DFT results

Sr3PbHf2O9 in P-3m1 was studied in MS-PBEl, where its theoretical band gap E_g equals 3.20 eV.